DFT (r2SCAN) gives Os2SbS3 (space group C2/m) a magnetic moment per atom of 0.0 μB per atom.